{"compound": "free-standing Hf₀.₅Zr₀.₅O₂ slab (parent phase: tetragonal P42/nmc, orientation: (101), cation layers: 6)", "system": "indexed on a 3.6 × 3.6 × 5.2 Å cell, Hf and Zr in alternate planes, with 2 H2O taken up on each face, doped with 1 Sr for Hf and 1 O vacancy per 45 Å² cell, dopants in the second cation layer at the face with the higher vacuum level before doping", "method": "LDA on r2SCAN+rVV10 geometries", "remark": "the same calculation in r2SCAN+rVV10 missed its lab check; includes a lasting rearrangement of the host", "Sr segregation energy relative to the central layer of the film, negative for favorable segregation [eV per Sr]": -0.497}